orthorhombic BaNiO2 (barium nickel oxide) in Cmcm, carriers: electrons
functional: HSE06 with spin-orbit coupling where it matters, at 300 K
HSE06 electron DOS mass: 1.25 m_0